| crystal | symmetry | case | functional | remark | energy of formation [eV per atom] | expt. |
|---|---|---|---|---|---|---|
| ZrGeO4 | I-4m2, tetragonal | - | PBE | - | -2.36 | - |
| MgHg3Se4 | Pm, monoclinic | - | PBEsol | - | -0.44 | - |
| Ga4AsN3 | Cm, monoclinic | - | LAK | doubtful: it includes the strain energy of another functional's geometry | -0.30 | - |
| CoSi | Pnma, orthorhombic | - | MACE-MPA-0 (machine-learned potential) | - | -0.52 | CoSi (FeSi type, P213): formation enthalpy -24 kcal/mol |
| Nd2Cr2RuGe5 | Ibam, orthorhombic | - | PBE | - | -0.41 | - |
| Ca3ZnO4 | Imm2, orthorhombic | - | r2SCAN | - | -2.69 | - |
| MoWS2Te2 | - | atomically thin sheet | PBEsol | - | -0.50 | - |
| TaNb4C5 | Amm2, orthorhombic | - | PBEsol | - | -0.22 | - |